Task: estimate the r²SCAN+rVV10 result for Hf20.8Al12Ti2.5O64.7 glass (remark: a learned potential made the glass; this method failed its lab check; its conductivities tend to be low).
Answer: Allen-Feldman thermal conductivity at 300 K 0.877 W/(m K) and thermal diffusivity at 300 K 0.346 mm²/s

Task: estimate the r²SCAN+rVV10 result for Si27.5K11.8O60.8 glass (remark: a learned potential made the glass; the cells have voids; this method failed its lab check; its conductivities tend to be low).
Answer: Allen-Feldman thermal conductivity at 300 K 0.625 W/(m K) and thermal diffusivity at 300 K 0.377 mm²/s

Q: What does r²SCAN+rVV10 give for Hf23.7Zr6.8Al3.4O66.1 glass (remark: a learned potential made the glass; this method failed its lab check; its conductivities tend to be low)?
A: The Allen-Feldman thermal conductivity at 300 K is 0.885 W/(m K) and the thermal diffusivity at 300 K is 0.346 mm²/s.

Task: estimate the r²SCAN+rVV10 result for amorphous Ge25Te40Se35 (remark: a learned potential made the glass; this method failed its lab check; its conductivities tend to be low).
Answer: Allen-Feldman thermal conductivity at 300 K 0.125 W/(m K) and thermal diffusivity at 300 K 0.105 mm²/s

Task: estimate the r²SCAN+rVV10 result for amorphous Si20In13Te67 (remark: a learned potential made the glass; this method failed its lab check; its conductivities tend to be low).
Answer: Allen-Feldman thermal conductivity at 300 K 0.113 W/(m K) and thermal diffusivity at 300 K 0.103 mm²/s

Task: estimate the r²SCAN+rVV10 result for an amorphous solid of 20.3% PbO, 5.2% Bi2O3, 4.9% Al2O3, 69.6% SiO2 by moles (remark: a learned potential made the glass; this method failed its lab check; its conductivities tend to be low).
Answer: Allen-Feldman thermal conductivity at 300 K 0.617 W/(m K) and thermal diffusivity at 300 K 0.342 mm²/s

Task: estimate the r²SCAN+rVV10 result for Si0.924C0.076:H glass (34 at.% H, ρ = 2.059 g/cm³) (remark: a learned potential made the glass; the alloy has partly unmixed; this method failed its lab check; its conductivities tend to be low).
Answer: Allen-Feldman thermal conductivity at 300 K 0.562 W/(m K) and thermal diffusivity at 300 K 0.314 mm²/s

Task: estimate the r²SCAN+rVV10 result for Si27.9Li10.9O61.2 glass (remark: a learned potential made the glass; this method failed its lab check; its conductivities tend to be low).
Answer: Allen-Feldman thermal conductivity at 300 K 0.950 W/(m K) and thermal diffusivity at 300 K 0.504 mm²/s

Task: estimate the r²SCAN+rVV10 result for amorphous Ge45As17Se38 (remark: a learned potential made the glass; this method failed its lab check; its conductivities tend to be low).
Answer: Allen-Feldman thermal conductivity at 300 K 0.208 W/(m K) and thermal diffusivity at 300 K 0.138 mm²/s

Task: estimate the r²SCAN+rVV10 result for germanium-selenium glass (36 at.% Ge and 64 at.% Se) (remark: a learned potential made the glass; this method failed its lab check; its conductivities tend to be low).
Answer: Allen-Feldman thermal conductivity at 300 K 0.164 W/(m K) and thermal diffusivity at 300 K 0.127 mm²/s

Task: estimate the r²SCAN+rVV10 result for Ga28.6Ge9.5O61.9 glass (remark: a learned potential made the glass; this method failed its lab check; its conductivities tend to be low).
Answer: Allen-Feldman thermal conductivity at 300 K 0.824 W/(m K) and thermal diffusivity at 300 K 0.334 mm²/s

Task: estimate the r²SCAN+rVV10 result for amorphous Si72Zr21Al7 oxynitride with 72% N (remark: a learned potential made the glass; this method failed its lab check; its conductivities tend to be low).
Answer: Allen-Feldman thermal conductivity at 300 K 1.04 W/(m K) and thermal diffusivity at 300 K 0.494 mm²/s

Q: What does r²SCAN+rVV10 give for Si20.1Al11.1P3.5O65.4 glass (remark: a learned potential made the glass; this method failed its lab check; its conductivities tend to be low)?
A: The Allen-Feldman thermal conductivity at 300 K is 0.939 W/(m K) and the thermal diffusivity at 300 K is 0.516 mm²/s.

Task: estimate the r²SCAN+rVV10 result for Sn16.2Al12.9In7.7O63.2 glass (remark: a learned potential made the glass; this method failed its lab check; its conductivities tend to be low).
Answer: Allen-Feldman thermal conductivity at 300 K 0.790 W/(m K) and thermal diffusivity at 300 K 0.325 mm²/s

Q: What does r²SCAN+rVV10 give for amorphous Zn53Ga38Hf9 oxide (remark: a learned potential made the glass; this method failed its lab check; its conductivities tend to be low)?
A: The Allen-Feldman thermal conductivity at 300 K is 0.786 W/(m K) and the thermal diffusivity at 300 K is 0.296 mm²/s.

Q: What does r²SCAN+rVV10 give for melt-quenched amorphous SiO2–Al2O3–CaO (59 mol% SiO2, 20.5 mol% Al2O3, 20.5 mol% CaO) (remark: a learned potential made the glass; this method failed its lab check; its conductivities tend to be low)?
A: The Allen-Feldman thermal conductivity at 300 K is 0.949 W/(m K) and the thermal diffusivity at 300 K is 0.483 mm²/s.

Task: estimate the r²SCAN+rVV10 result for Zr15.7Ta9.5Al5.9Si1.6O67.3 glass (remark: a learned potential made the glass; this method failed its lab check; its conductivities tend to be low).
Answer: Allen-Feldman thermal conductivity at 300 K 0.859 W/(m K) and thermal diffusivity at 300 K 0.363 mm²/s

Q: What does r²SCAN+rVV10 give for germanium-tellurium-selenium-sulfur glass (28 at.% Ge, 22 at.% Te, 7 at.% Se and 43 at.% S) (remark: a learned potential made the glass; this method failed its lab check; its conductivities tend to be low)?
A: The Allen-Feldman thermal conductivity at 300 K is 0.150 W/(m K) and the thermal diffusivity at 300 K is 0.120 mm²/s.

Task: estimate the r²SCAN+rVV10 result for Si18.3P7.7Al7.3O66.7 glass (remark: a learned potential made the glass; this method failed its lab check; its conductivities tend to be low).
Answer: Allen-Feldman thermal conductivity at 300 K 0.798 W/(m K) and thermal diffusivity at 300 K 0.474 mm²/s

Task: estimate the r²SCAN+rVV10 result for SiN0.075 glass (ρ = 2.264 g/cm³) (remark: a learned potential made the glass; this method failed its lab check; its conductivities tend to be low).
Answer: Allen-Feldman thermal conductivity at 300 K 0.769 W/(m K) and thermal diffusivity at 300 K 0.466 mm²/s

Task: estimate the r²SCAN+rVV10 result for amorphous Si69Al17Ca14 oxide (remark: a learned potential made the glass; this method failed its lab check; its conductivities tend to be low).
Answer: Allen-Feldman thermal conductivity at 300 K 0.949 W/(m K) and thermal diffusivity at 300 K 0.516 mm²/s

Task: estimate the r²SCAN+rVV10 result for amorphous Ge19Se81 (remark: a learned potential made the glass; this method failed its lab check; its conductivities tend to be low).
Answer: Allen-Feldman thermal conductivity at 300 K 0.129 W/(m K) and thermal diffusivity at 300 K 0.102 mm²/s

Q: What does r²SCAN+rVV10 give for Ta17.4Ba6.4La5.7Ge4O66.5 glass (remark: a learned potential made the glass; this method failed its lab check; its conductivities tend to be low)?
A: The Allen-Feldman thermal conductivity at 300 K is 0.589 W/(m K) and the thermal diffusivity at 300 K is 0.278 mm²/s.

Task: estimate the r²SCAN+rVV10 result for La22.1Sr7.5Zr6.7Ti3.2O60.5 glass (remark: a learned potential made the glass; this method failed its lab check; its conductivities tend to be low).
Answer: Allen-Feldman thermal conductivity at 300 K 0.746 W/(m K) and thermal diffusivity at 300 K 0.348 mm²/s